DFT results

formula, symmetry, method, result
monoclinic BiIrO4, C2/c, r²SCAN, average Bi Bader charge 1.99 e; average Ir Bader charge 2.08 e; average O Bader charge -1.02 e
tetragonal Ir2HfGa, I4/mmm, r²SCAN, average Ir Bader charge -1.19 e; average Hf Bader charge 1.83 e; average Ga Bader charge 0.55 e
olivine ferric orthophosphate, Pnma, r2SCAN+U, average Fe Bader charge 2.03 e; average P Bader charge 3.88 e; average O Bader charge -1.48 e
C5H5CoN2S2, P21/c, r2SCAN+rVV10, average Co Bader charge 0.83 e; average C Bader charge -0.13 e; average N Bader charge -1.37 e; average H Bader charge 0.13 e; average S Bader charge 0.97 e
CaPbMgCl6, P-31c, r2SCAN+rVV10, average Ca Bader charge 1.60 e; average Pb Bader charge 1.39 e; average Mg Bader charge 1.74 e; average Cl Bader charge -0.79 e
cubic K2TlRhF6, Fm-3m, r²SCAN, average K Bader charge 0.92 e; average Tl Bader charge 0.93 e; average Rh Bader charge 1.62 e; average F Bader charge -0.73 e
tetragonal CaSc4Cu5, P4/mmm, r²SCAN, average Ca Bader charge 1.26 e; average Sc Bader charge 1.49 e; average Cu Bader charge -1.44 e
tetragonal TiRh2Zn, P4/mmm, r²SCAN, average Ti Bader charge 1.55 e; average Rh Bader charge -0.95 e; average Zn Bader charge 0.35 e
rhombohedral Y2Ag15Zn2, R-3m, r²SCAN, average Y Bader charge 1.79 e; average Ag Bader charge -0.25 e; average Zn Bader charge 0.12 e
orthorhombic KSi2N3, Cmc21, r²SCAN, average K Bader charge 0.77 e; average Si Bader charge 3.17 e; average N Bader charge -2.37 e
rhombohedral PaOBr2, R3m, r2SCAN+rVV10, average Pa Bader charge 2.49 e; average O Bader charge -1.27 e; average Br Bader charge -0.61 e
monoclinic K3Pm2TbS6, C2/m, r2SCAN+rVV10, average K Bader charge 0.80 e; average Pm Bader charge 1.95 e; average Tb Bader charge 1.96 e; average S Bader charge -1.38 e